DFT results

We ran DFT (r2SCAN) on Ag1 Bi1 Sn1 (F-43m) (remark: without LO-TO splitting) and found that its highest-frequency Γ mode without LO–TO splitting is 102 cm⁻¹.